PBEsol predicts that rock-salt AlP has a bulk modulus of 109 GPa. As measured, AlP (F-43m) has a bulk modulus of 95 GPa. PBEsol predicts that AlAgCu2 [Fm-3m] has a bulk modulus of 139 GPa. MACE-MPA-0 (machine-learned potential) gives MgZnSe2 [P3m1] a bulk modulus of 50 GPa. SevenNet-0 (machine-learned potential) gives PbAgSc4 [P-6m2] a bulk modulus of 70 GPa. MACE-MPA-0 (machine-learned potential) gives Sr2HfTiO6 [Amm2] a bulk modulus of 134 GPa. PET-OMat-S+D3(BJ) (machine-learned potential) gives ordered AlSe0.5S0.5 [P63mc] a bulk modulus of 33 GPa. MACE-MPA-0+D3(BJ) (machine-learned potential) gives Al2B3N4P [Imm2] a bulk modulus of 214 GPa. PBE gives V2MgCaP4 [P4/mmm] a bulk modulus of 79 GPa. PET-MAD-S 1.6+D3(BJ) (machine-learned potential) gives ordered AlP0.8As0.2 [R3m] a bulk modulus of 80 GPa. MACE-MPA-0 (machine-learned potential) gives Ge7C [Cm] a bulk modulus of 71 GPa. PBEsol predicts that ordered Sn0.2Si0.8 [C2/m] has a bulk modulus of 79 GPa. MACE-MPA-0 (machine-learned potential) predicts that ZrZnO2Se [P4/mmm] has a bulk modulus of 94 GPa. MACE-MPA-0 (machine-learned potential) predicts that Pt2Y2AsSb [R3m] has a bulk modulus of 105 GPa. PET-OMAD-S (machine-learned potential) gives In3GaAs4 [P-43m] a bulk modulus of 56 GPa. CHGNet 0.3.0 (machine-learned potential) predicts that ordered Mg0.5Hg0.5Se [P-4m2] has a bulk modulus of 41 GPa. PBEsol+U predicts that Cu2S [Cmcm] has a bulk modulus of 53 GPa. RPBE gives Cu2Ni [Fm-3m] a bulk modulus of 125 GPa. r2SCAN gives PbO [P42/mmc] a bulk modulus of 67 GPa. When PbO (phase not stated) is measured, the bulk modulus is 23.1 GPa. MACE-MPA-0 (machine-learned potential) predicts that MgZnGa4O8 [F-43m] has a bulk modulus of 164 GPa. MACE-MPA-0 (machine-learned potential) gives B2Al2N3P [Pm] a bulk modulus of 156 GPa. MACE-MPA-0 (machine-learned potential) predicts that Ni2PdPt3Fe2 [Pmm2] has a bulk modulus of 215 GPa. PET-OMat-S (machine-learned potential) predicts that Ni2Pt3Fe5 [P4/mmm] has a bulk modulus of 183 GPa. MEAM (force field) predicts that NiFe2Cr2 [Fmm2] has a bulk modulus of 180 GPa. PET-OMat-S (machine-learned potential) gives Ta4WMo3N8 [C2/m] a bulk modulus of 343 GPa. bond-order (force field) gives ordered CdSe0.2Te0.8 [R3m] a bulk modulus of 39 GPa. PET-OMat-S (machine-learned potential) predicts that ScInN2 [R-3m] has a bulk modulus of 176 GPa. PET-MAD-S 1.6 (machine-learned potential) predicts that CsRbF2 [P4/mmm] has a bulk modulus of 26 GPa. SevenNet-0 (machine-learned potential) gives Zn2RbBO3H2 [R32] (remark: doubtful: it relaxed to a cell whose proportions differ from the given one's by over 8%) a bulk modulus of 24 GPa. PET-OMAD-S (machine-learned potential) predicts that ordered InP0.4As0.6 [R3m] has a bulk modulus of 57 GPa. GFN1-xTB (tight binding) predicts that Mo2WNbS8 [Pmm2] has a bulk modulus of 55 GPa. SevenNet-l3i5 (machine-learned potential) gives GaLiS2 [P3m1] a bulk modulus of 20 GPa. vdW-DF-C09 gives SiO2 [I41/amd] a bulk modulus of 228 GPa. Measurements on SiO2 (amorphous, fused silica) find a bulk modulus of 38 GPa.